Calculated properties

## TaIrCu (Imm2)
PBEsol results
remark: without LO-TO splitting
highest-frequency Γ mode without LO–TO splitting: 226 1/cm

## Sr3VPO8 (R3m), at a pressure of 2.5 GPa
PBE0 results
remark: without LO-TO splitting
highest-frequency Γ mode without LO–TO splitting: 1064 1/cm

## YPd (Cmcm)
HSE06 results
remark: without LO-TO splitting
highest-frequency Γ mode without LO–TO splitting: 167 1/cm

## Mo3Ir (Pm-3n), +2% uniaxial strain along [111]
PET-OMat-S (machine-learned potential) results
remark: without LO-TO splitting
highest-frequency Γ mode without LO–TO splitting: 261 1/cm

## InSiTe3 (P-31m), ε_[1-100] = -0.8%, uniaxial
r2SCAN+D3(BJ) results
remark: without LO-TO splitting
highest-frequency Γ mode without LO–TO splitting: 490 1/cm

## Ta2Ni3Ir (R-3m), on the lattice of Ta2CoNi3
HSE06 results
remark: without LO-TO splitting
highest-frequency Γ mode without LO–TO splitting: 438 1/cm

## Gd5In (P4/mmm)
r²SCAN results
remark: doubtful: it relaxed to a cell whose proportions differ from the given one's by over 8%; without LO-TO splitting
highest-frequency Γ mode without LO–TO splitting: 127 1/cm

## PdNiIn2 (P4/mmm)
PBEsol results
remark: without LO-TO splitting
highest-frequency Γ mode without LO–TO splitting: 170 1/cm